Calculated properties

Zn2CdMgSe2S2 (Cm, no. 8) by r2SCAN => static k value 8.6
Ni5Ti (Cmmm, no. 65) by PBEsol => lowest ω_opt(Γ) (< 0 if imaginary) 186.7 cm⁻¹
Na2CsP (Pmmn, no. 59) by SCAN+rVV10 => hole eff. mass (directional harmonic avg.) 1.299 m_0
In2NiLu6 (P-62m, no. 189) by r2SCAN => V/N 25.3 Å^3/atom
Ag4Co3IrTe8 (R-3m), -3% biaxial strain in the (0001) plane, other dimensions held by MACE-MPA-0 (machine-learned potential) => total energy per atom referenced to zero strain 17.83 meV atom⁻¹, average in-plane stress (σ_xx + σ_yy)/2 (tensile > 0) -3.942 GPa
V2NbGe (Ama2, no. 40), same cell size and shape as NbV2Si by r2SCAN => theoretical band gap 0.00 eV
TaSiSe2 (P6_3/mmc, no. 194) by PBEsol => formation enthalpy -0.33 eV per atom
In3Ag2Ni6Pd (P3m1, no. 156) by r2SCAN (remark: doubtful: it includes the strain energy of another functional's geometry) => formation enthalpy 0.07 eV per atom
ZnCd2Mg2S5 (Cm, no. 8) by LDA (remark: doubtful: it includes the strain energy of another functional's geometry) => formation enthalpy -1.12 eV per atom
Cu2ZnGeS4 (Ama2), +0.75% biaxial strain in the (100) plane by r2SCAN => density of states within about 0.4 eV of the Fermi energy 0.296 states/eV per atom, total energy per atom referenced to zero strain 0.528 meV atom⁻¹, average in-plane stress (σ_xx + σ_yy)/2 (tensile > 0) 0.723 GPa
AgH2OCl (Pmma), +2% biaxial strain in the (001) plane by r2SCAN+D4 => photon energy at which the absorption coefficient reaches 10 μm⁻¹ 4.376 eV, reflectivity R(λ = 589 nm) 9.344 %, real refractive index (589 nm) 1.881, extinction coefficient k at 589 nm 0.001, real refractive index (193 nm) 1.978, extinction coefficient k at 193 nm 0.565
Al2GeSe (I-42d, no. 122), 4 GPa by r2SCAN => bulk modulus K 80 GPa